DFT results

formula, symmetry, case, functional, calculated band gap [eV]
RbTlO2, R3m, on the lattice of KTlO2, WC, 1.13
LiNiScSi, F-43m, -, r2SCAN, 0.81
SrSc2ZrO6, P-3m1, -, vdW-DF-cx, 3.24
Hg2MgS6Zn3, Cm, [001]–[010] shear strain: +4.5%, HSE06, 1.79